Simulation summary

With PET-OMat-S (machine-learned potential), we obtain for KScSn2O6 (Pmm2) (biaxially strained by -1.5% in the (010) plane) a strain-induced change in total energy of 3.947 meV per atom and an average in-plane stress (tensile positive) of -3.076 GPa.

Calculations on NaSi2N3 (Cmc21) (under +1.12% shear between [100] and [001]) with PBE+D3(BJ) yield a strain-induced change in total energy of 0.369 meV per atom and a shear component of the stress tensor of 0.996 GPa.

Calculations on In2AlGaO6 (R3) (under +1.5% shear between [1-100] and [0001]) with MACE-MPA-0 (machine-learned potential) yield a strain-induced change in total energy of 0.560 meV per atom and a shear component of the stress tensor of 1.085 GPa.

Calculations on YCo3 (R-3m) (-2.4% biaxial strain in the (0001) plane, other dimensions held) with PET-OMat-S (machine-learned potential) yield a strain-induced change in total energy of 14.61 meV per atom and an average in-plane stress (tensile positive) of -7.390 GPa.